* scandium titanium oxide (ScTiO₃) (Pnma): r²SCAN+U calculated density 4.38 g cm⁻³, energy relative to the most stable decomposition products 50 meV per atom
* NaPF₆ (R-3): DFT-r2SCAN calculated density 2.77 g cm⁻³, energy relative to the most stable decomposition products -126 meV per atom, cohesive energy 4.18 eV per atom; vs experiment: NaPF6 (Fm-3m): density 2.369 g/cm³ (298 K)
* cesium copper titanium sulfide (Cs₃CuTiS₄) (P2/c): DFT-r2SCAN calculated density 3.39 g cm⁻³, energy relative to the most stable decomposition products 1 meV per atom, cohesive energy 3.90 eV per atom
* K₂TiGeSe₄ (I-42m): DFT-r2SCAN calculated density 3.75 g cm⁻³, energy relative to the most stable decomposition products 67 meV per atom, cohesive energy 3.66 eV per atom
* Ta3Te4 (P63/m): r²SCAN+rVV10 calculated density 9.73 g cm⁻³, energy relative to the most stable decomposition products 53 meV per atom, cohesive energy 5.35 eV per atom, density of states at the Fermi level 0.41 per eV per atom
* intermetallic YbMg₂ (P6₃/mmc): DFT-r2SCAN calculated density 4.57 g cm⁻³, cohesive energy 1.94 eV per atom, density of states at the Fermi level 0.929 per eV per atom
* HgTl3Bi (Imm2): r²SCAN+rVV10 calculated density 11.67 g cm⁻³, energy relative to the most stable decomposition products 17 meV per atom, cohesive energy 2.09 eV per atom, density of states at the Fermi level 0.35 per eV per atom
* LaTiSbO6 (P312): DFT-r2SCAN calculated density 5.48 g cm⁻³, energy relative to the most stable decomposition products 8 meV per atom, cohesive energy 5.98 eV per atom